Calculated properties

optB86b-vdW run on cubic neon (Ne) [Im-3m, #229], at a pressure of 2 GPa finished: effective mass of electrons = 0.74 m_e; vs experimental value: Ne (solid, Fm-3m) at ambient pressure: electron mass = 0.5 m_e (from Wannier series of CH3I impurity, impurity exciton spectra)
vdW-DF2 run on rhombohedral Co2Ag2Cu [R3m, #160] finished: calculated band gap = 0.00 eV
PBEsol run on rhombohedral LiCa2AgCl6 [R3, #146], (0001)-plane biaxial strain: +1% finished: effective mass of electrons = 0.48 m_e
r2SCAN run on tetragonal Sc5Sb4S [I4/m, #87] finished: DOS within ~0.2 eV of E_F = 0.267 states/eV per atom, modulus of rigidity (Hill average) = 45.76 GPa, Young's modulus (Voigt–Reuss–Hill average) = 113.9 GPa, elastic constant C11 = 157.1 GPa, elastic constant C12 = 43.01 GPa, elastic constant C13 = 25.31 GPa
PBEsol+SOC run on tetragonal iron monoboride (FeB) [I4_1/amd, #141], at a pressure of 10 GPa finished: net magnetic moment μ = 0.64 μ_B/atom; vs experimental value: FeB (Pnma) at ambient pressure: saturation moment per atom = 0.56 μB (extrapolated to 0 K)
r2SCAN+rVV10 run on orthorhombic CuPbMg2O4 [Pmm2, #25] finished: volumetric mass density = 5.331 g/cc, mean distance to the closest neighbouring atom = 2.014 Å, lattice constant a = 5.541 Å, b-axis length = 5.574 Å, unit cell dimension c = 3.866 Å, ⟨d⟩ from the Cu site to its 4 NNs = 1.961 Å
PBEsol run on monoclinic Pt3Ni5Ge3Si5 [Cm, #8], at a pressure of 6 GPa finished: DOS within ~0.4 eV of E_F = 0.297 states/eV per atom
LAK run on V2SnO6 [P-31m], spins alternating (11-20) planes finished: calculated band gap = 0.00 eV
OFR2 run on tetragonal LuFeNS [P4/mmm, #123] (remark: not the ground state) finished: DOS within ~0.2 eV of E_F = 0.816 states/eV per atom, average v_F = 2.765 10⁵ m/s, spin polarization near the Fermi level = -62.18 %, maximum local spin moment = 2.960 Bohr magnetons
r2SCAN run on BiNi2GaO6 [R3], -2.4% biaxial strain in the (11-20) plane finished: net magnetic moment μ = 0.20 μ_B/atom
PET-MAD-S 1.6 (machine-learned potential) run on tetragonal TaW7 [P4/mmm, #123] (remark: without LO-TO splitting) finished: highest Γ-point phonon frequency = 198 1/cm
AM05 run on Pd4InGa5 [Cm], +4.5% shear strain between [010] and [100] finished: DOS within ~0.2 eV of E_F = 0.293 states/eV per atom